Simulation summary

With PBEsol, we obtain for Nb5Mo (Cmmm) a K_0 of 195 GPa.

With LAK, we obtain for MoPd2 (Immm) (on the lattice of TiPd2) a density of electronic states g(E) within roughly 0.2 eV on either side of the Fermi level of 0.691 states/eV per atom and a ⟨v_F⟩ of 3.806 10⁵ m/s.